{"formula": "Rb2Mg2PSb", "sg": "P4mm", "xc": "PET-OMat-S (machine-learned potential)", "remark": "without LO-TO splitting", "highest-frequency Γ mode without LO–TO splitting [1/cm]": 290}
{"formula": "AlB3P3As", "sg": "Pm, monoclinic", "xc": "GFN1-xTB (tight binding)", "remark": "without LO-TO splitting", "highest-frequency Γ mode without LO–TO splitting [1/cm]": 711}
{"formula": "Ca-Mg-La compound CaMgLa2", "sg": "Fm-3m, cubic", "xc": "HSE06", "remark": "without LO-TO splitting", "highest-frequency Γ mode without LO–TO splitting [1/cm]": 176}
{"formula": "LaSeO3H", "sg": "P21/m, monoclinic", "xc": "PBEsol", "remark": "without LO-TO splitting", "highest-frequency Γ mode without LO–TO splitting [1/cm]": 1114}
{"formula": "Li-Zn-Ga-Cd compound LiZn2GaCd", "sg": "I-4m2, tetragonal", "xc": "HSE06", "remark": "doubtful: it relaxed to a cell whose proportions differ from the given one's by over 8%; without LO-TO splitting", "highest-frequency Γ mode without LO–TO splitting [1/cm]": 219}
{"formula": "Nb2Mo3", "sg": "C2/m", "xc": "HSE06", "remark": "without LO-TO splitting", "highest-frequency Γ mode without LO–TO splitting [1/cm]": 254}
{"formula": "C", "sg": "Fd-3m", "case": "-1.2% biaxial strain in the (110) plane", "xc": "PBEsol", "remark": "without LO-TO splitting", "highest-frequency Γ mode without LO–TO splitting [1/cm]": 1355, "experimental value": "unstrained C (diamond, Fd-3m): highest zone-centre phonon = 1332 cm⁻¹ (single crystal, Raman)"}
{"formula": "MnPd5", "sg": "Cmmm", "xc": "r2SCAN", "remark": "without LO-TO splitting", "highest-frequency Γ mode without LO–TO splitting [1/cm]": 214}
{"formula": "AgBSnO4", "sg": "I-4", "xc": "MACE-MPA-0 (machine-learned potential)", "remark": "without LO-TO splitting", "highest-frequency Γ mode without LO–TO splitting [1/cm]": 795}
{"formula": "LuNbN2", "sg": "P63/mmc", "xc": "HSE06", "remark": "without LO-TO splitting", "highest-frequency Γ mode without LO–TO splitting [1/cm]": 694}
{"formula": "cadmium selenide (CdSe)", "sg": "Fm-3m, cubic", "case": "(001) plane strained biaxially by +2%", "xc": "optB86b-vdW", "remark": "without LO-TO splitting", "highest-frequency Γ mode without LO–TO splitting [1/cm]": 119, "experimental value": "unstrained CdSe (wurtzite, P63mc): zone-centre TO phonon = 166 cm⁻¹ (A1 (E parallel to c))"}
{"formula": "beryllium zinc telluride (BeZnTe2)", "sg": "Pmc21, orthorhombic", "xc": "PBEsol", "remark": "without LO-TO splitting", "highest-frequency Γ mode without LO–TO splitting [1/cm]": 474}